Calculated properties

r2SCAN predicts that Si<sub>4</sub>GeSn<sub>3</sub> (#35) ((001) biaxial strain, ε = +1.6%) has a density of states within about 0.2 eV of the Fermi level of 0.013 states/eV per atom, an energy relative to the unstrained cell of 4.637 meV/atom and a mean in-plane stress, positive in tension of 1.833 GPa.